Calculations on Rb2HfW3O12 (R-3m) with DFT (r2SCAN) yield a splitting of the top two valence bands of 0.00 eV.